Simulation summary

According to r²SCAN, the Ga-Ca pair (Gaᵢ–Ca_Ga) in β-gallium oxide [C2/m] (q = +2, 4-fold and 6-fold coordinated Ga sites, host Ga–O bond lengths 1.84–1.87 Å and 1.94–2.07 Å, respectively) (remark: such values missed their lab check, which had only other elements) has a defect-induced change in the 2p binding energy of one gallium atom 1.1 Å from the center of the defect (initial-state model, relative to the perfect crystal) of 1.40 eV, a defect-induced change in the 2p binding energy of one gallium atom 2.0 Å from the center of the defect (initial-state model, relative to the perfect crystal) of 1.20 eV and a defect-induced change in the 2p binding energy of one gallium atom 4.2 Å from the center of the defect (initial-state model, relative to the perfect crystal) of 1.20 eV.
At the r2SCAN ΔSCF on r2SCAN+rVV10 geometries level, a Hf atom (bonded to 3 N and 2 C, and to 2 O of the surface) of intact adsorbed HfCp(NMe2)3 on monoclinic ZrO₂(1̄11) hydroxylated to 4.5 bridged OH groups/nm² (adsorption density 0.75 nm⁻²) (remark: not checked against measurements; partly dissociated, with a bond stretched by over 18%; at best metastable, as a reacted form is lower; a bond of the surface opens; less sure for a transition metal in a compound) shows a Hf 4f7/2 BE shift vs. Hf bound to 3 N and 5 C in CpHf(NMe2)3 vapor of 0.21 eV, an initial-state part of the Hf 4f7/2 shift (relative to Hf bonded to 3 N and 5 C in gaseous HfCp(NMe2)3) of 1.24 eV and a final-state (screening) part of the Hf 4f7/2 shift (relative to Hf bonded to 3 N and 5 C in gaseous HfCp(NMe2)3) of -1.03 eV.
According to rev-vdW-DF2, the band of the antisymmetric C-H stretch of CH3 bonded to N (the lower in wavenumber of 2 such; 7 modes per cell) at the reacting site after the step O-H* + Hf(NMe2)4 → O-Hf(NMe2)3* + HNMe2 on OH-functionalized 4H-SiC(0001) with one group per top-layer Si atom (slab model with a cell area of 1.0 nm²) (remark: an idealized termination; the product may have lower forms) has an intensity-weighted harmonic frequency ΣI_iω_i/ΣI_i of 2890 cm⁻¹.
At the r2SCAN+rVV10 level, the band of the symmetric C-H stretch of CH3 bonded to Si (one mode per cell) at the reacting site before the step SiMe3* → SiMe2* + Me* (earlier: SiMe3(NMe2) dissociates at its bond to NMe2) on pristine Ru(0001) slab (slab model with a cell area of 1.0 nm²) (remark: such values missed their lab check in r2SCAN+rVV10) shows a wave number (harmonic) of 2985 cm⁻¹, a ν_anh (Morse estimate) of 2856 cm⁻¹ and a harmonic frequency ω of the deuterated analog (D for H) of 2143 cm⁻¹.
According to r2SCAN on HSE06 geometries, the Zr-Ta pair (Zr_Hf–Ta_Hf) in baddeleyite-type hafnium oxide (charge -1, spin 1, about C1 symmetry, nucleus: O with 2 Hf at 2.00 to 2.08 Å and 1 Ta at 2.12 Å, 2.12 Å from the atom with the most spin) (remark: in a test radical the isotropic part was over 25% off the all-electron value) has an isotropic hyperfine parameter a for ¹⁷O of -0.65 MHz and a ¹⁷O anisotropic HFCC A_aniso (A∥ = A_iso + 2A_aniso) of -1.56 MHz.
According to r2SCAN on HSE06 geometries, the vacancy-N pair (V_In–N_O) in bixbyite indium oxide [Ia3̄] (charge 0, spin 1, on the In site with 6 O at a mean 2.19 Å, about C1 symmetry, nucleus: In with 5 O at 2.09 to 2.18 Å, 3.47 Å from the atom with the most spin) has a ¹¹⁵In nuclear quadrupole coupling constant of 307 MHz and a ∫(ρ↑ − ρ↓) dV over the atom's Voronoi cell of 0.010 electrons.
According to HSE, the Hf-Hf pair (Hf_La–Hf_La) in A-type lanthanum oxide (energetically preferred configuration in each charge state) (remark: its two charges lie on unlike sites or axes; not checked against measurements) has an ε(0/-2) − E_v of 5.11 eV.
At the rev-vdW-DF2 level, CH₃CH₂I* → CH₃CHI* + H* on Ir(111) with 1.9 hfac ligands per nm² preadsorbed (1.61 nm² cell, hfac: hexafluoroacetylacetonate) (remark: this method missed its lab check on clean surfaces' barriers; the clean surface's cell may differ in width) shows a ΔE_TS relative to the clean surface (gas-phase reference for both) of -0.11 eV.
According to HSE06 ΔSCF on r2SCAN geometries, an O atom (neighbours Ga at 1.85 Å (which has 4 O), Ga at 1.90 Å (3 O), In at 2.16 Å (5 O); 2.93 Å from the defect) at an O vacancy (charge 0; the missing O was bonded to 1 In, 1 Ga and 1 Zn; nearest metals Ga at 1.6 Å, Zn at 1.6 Å, In at 1.9 Å, Ga at 3.5 Å and Ga at 3.6 Å) in melt-quenched amorphous InGaZnO₄ (quench rate 3 K/ps) (remark: not checked against measurements; a learned potential made the glass) has an E_B(O 1s) − ⟨E_B(O 1s, defect-free film)⟩ of 0.33 eV.
At the DD-PBE0 on r2SCAN geometries level, a single W impurity atom in a borosilicate glass of composition four B to 15 Si (charge 0 e, most stable site in each amorphous cell, cell-averaged) (remark: not checked against measurements; the glass is a bond-switching model) shows an insertion energy relative to an isolated W atom of -1.40 eV.
At the rev-vdW-DF2 level, the reaction AlH(CH3)2* → AlH(CH3)* + CH3* on Al-terminated RuAl(100) precovered with 2.5 Me-amd per nm² (1.61 nm² cell, Me-amd: N,N'-dimethylacetamidinate) shows a d(Al–C) at the transition state for the bond being cleaved of 3.59 angstrom, a TS imaginary mode frequency with a frozen slab (absolute value) of 212 cm⁻¹, a net Bader charge of the adsorbate at the transition state of -0.59 e and a ZPE correction to the forward barrier of -0.06 eV.
At the HSE level, Ge on P's site in zinc-blende GaP [F-43m] (charge 0, spin 1/2, about C1 symmetry, nucleus: Ga with 3 P at 2.34 to 2.36 Å and 1 Ge at 2.52 Å, 2.52 Å from the atom with the most spin) (remark: sensitive to the k-mesh; the isotropic part lacks core polarization) shows a gallium-69 contact hyperfine constant of 60.2 MHz and a dipolar hyperfine coupling T(⁶⁹Ga) (A∥ = A_iso + 2T) of 48.7 MHz.
According to r²SCAN, an additional C atom in a-Mo₂C (in one cell, at the highest saddle of the easiest endless path, with nearby atoms C 1.41, Mo 2.05, Mo 2.07, Mo 2.08, Mo 2.60 Å away) (remark: a learned potential made the glass) has a net Bader charge of the carbon atom of -0.61 e, an approximate partial atomic volume of carbon of 5.9 Å3 and a displacement of the most displaced host atom (C) of 0.60 angstrom.
At the GGA-PBEsol level, a single Cu atom adsorbed on a pseudomorphic Ag bilayer on Pt(111) (remark: the added element's arrangement is assumed) shows a distance to the closest Ag atom at the transition state for the easiest surface hop of 2.46 angstrom, a saddle-point height over the outermost atom of the clean surface, lowest-energy hopping path of 1.88 angstrom, a Bader charge at the transition state of the lowest-barrier hop of 0.09 e and a Hirshfeld spin moment (absolute value) of the diffusing adatom at the top of the lowest hopping barrier of 0.00 Bohr magnetons.
At the r2SCAN with semicore states level, a Zn atom (bonded to 4 O at 1.93 to 2.09 Å) in a-GaZnO (Ga:Zn = 1:2) (undefected host, quenched structure no. 4) (remark: such values missed their lab check; a learned potential made the glass) shows a ⁶⁷Zn NMR quadrupolar coupling parameter C_Q of 37.7 MHz.
At the ωB97M-V//r2SCAN+rVV10 with a CCSD(T) cluster correction level, the reaction Ge2H6(g) + H* → GeH3* + GeH4(g) (exchange with a surface group; the molecule's Ge atom gives one of its own H atoms to the leaving group, and takes the surface's) at a surface Sn atom next to Ge on Ge(001)-(2×1)-H surface (2.56 nm² simulation cell) (remark: not checked against measurements; a lower path may exist; the path's product lies well above the lowest) shows a reverse barrier from the adsorbed products of 0.73 eV.